Calculations on Mn₂GeSe₄ in I4̄2m with r2SCAN+rVV10 yield a G of 13.5 GPa, an E of 35.6 GPa, a Poisson's coefficient ν of 0.32, a calculated density of 4.62 g/cm3, an incompressibility K of 30.7 GPa and a universal elastic anisotropy (A_U) of 2.2. When Mn2GeSe4 (orthorhombic) is measured, the density is 5.062 g/cm³ (X-ray density from lattice parameters).